First-principles data

Within phonons alone in PBEsol, at 300 K, Ti4GaC2 (Cmcm) is found to have an electron mean free path λ (300 K) of 5.1 nm.